Simulation summary

1. TaN [I41md], P substituting for N, 1 in 18: DD-RSH-CAM+SOC (remark: doubtful: the k-points may have missed a band edge, or a crossing of bands) calculated maximum bandgap in the neighbourhood of the Fermi energy 0.445 eV, calculated HOMO-LUMO gap 0.445 eV [experiment: undoped TaN (ε, hexagonal B35): band gap = 0 eV (a metal, no gap)]
2. ScRh4 [I4/m], (110) surface, 12.9 Å film: DFT (PBEsol) density of states N(E) averaged over approximately E_F ± 0.2 eV 1.304 states/eV per atom
3. HfNb₂Ti₃C₆ [No. 12]: r2SCAN meta-GGA density of states N(E) averaged over approximately E_F ± 0.4 eV 0.258 states/eV per atom
4. CsCl₂(100) [No. 139], film thickness 9.4 Å: DFT-LDA (remark: doubtful: it includes the strain energy of another functional's geometry) γ_surf 0.26 J m-2
5. Y₂Cu₈AlGa₃ [No. 115]: r2SCAN meta-GGA (remark: doubtful) imaginary refractive index (589 nm) 3.005
6. In₄SeS [No. 12]: PBEsol+D3(BJ) (remark: doubtful: it includes the strain energy of another functional's geometry) enthalpy of formation -0.30 eV per atom
7. Mg₃VO₄ [No. 221], neutral vanadium vacancy, supercell of 32 atoms: SCAN (remark: doubtful: the moment doesn't fit the electron count, so bands are partly filled on this k-mesh) net magnetic moment of the simulation cell (spin only) 1.439 μ_B, largest local spin magnetic moment μ_spin 2.406 μ_B
8. VSn₃SSe₇ [No. 8], 2D form, 1-layer-thick film: rVV10 work function φ 5.66 eV
9. CuAl₃As₂Se₂ [No. 115], Sb replacing As, substitution level 1/8: r2SCAN meta-GGA substitutional energy 1.12 eV
10. HfIrGe [No. 186], neutral Hf vacancy, vs. pure elements, 36 atoms/cell: r2SCAN+SOC (remark: doubtful: it includes the strain energy of another functional's geometry) E_form 3.37 eV
11. Au₃O₄(010) [No. 14], film thickness 13.6 Å: HSEsol (remark: doubtful: it includes the strain energy of another functional's geometry) γ_surf 0.88 J m-2
12. ZB indium phosphide: evGW0@r2SCAN calculated maximum bandgap in the neighbourhood of the Fermi energy 1.169 eV, calculated HOMO-LUMO gap 1.169 eV [experiment: band gap = 1.35 eV (cubic (-43m))]
13. NiAg₂CuO₄ [No. 10]: DFT (PBEsol) density of states N(E) averaged over approximately E_F ± 0.4 eV 0.550 states/eV per atom, spin polarisation of the electronic states near the Fermi level -11.62 %, largest local spin magnetic moment μ_spin 0.468 μ_B
14. RhPtCu₂ [No. 160]: DFT (PBEsol) Θ_D (elastic) 356.5 K
15. Ag₂SiS₃ [No. 14], Se replacing S (site 3 of 3), substitution level 1/12: HSE06 hybrid DFT lattice parameter a 6.760 angstrom, cell parameter along the b axis 6.709 angstrom, c-axis lattice parameter 13.54 angstrom, average nearest-neighbor distance at the doped site 2.242 angstrom, change in average atomic volume 1.332 %
16. CdHg₃Zn₄S₈ [No. 156], Al replacing Zn (site 2 of 4), substitution level 1/12: DFT (PBEsol) calculated HOMO-LUMO gap 0.000 eV